Computed values

When a surface Ru atom (bonded to 9 Ru, and to N of the adsorbate; 1.2 Å below the adsorbate-free surface's top heavy atom) beside intact adsorbed N2 on (2×2)-O/Ru(0001) (0.25 ML, hcp hollow) (adsorbate coverage of 0.99 per nm²) is calculated with r²SCAN on r²SCAN+rVV10 geometries, the Bader charge of Ru (ground state) is 0.14 e and the Bader charge of Ru (with the core hole, counting its charge) is -0.15 e.

When a surface Ru atom (bonded to 6 Al and 4 Ru, and to Cl of the adsorbate; 0.1 Å above the adsorbate-free surface's top heavy atom) beside intact adsorbed SiMe3Cl on bare RuAl(110) (coverage 1.00 per nm²) is calculated with r²SCAN on r²SCAN+rVV10 geometries (remark: at best metastable, as a reacted form is lower), the Bader charge of Ru (ground state) is -1.59 e and the Bader charge of Ru (with the core hole, counting its charge) is -1.44 e.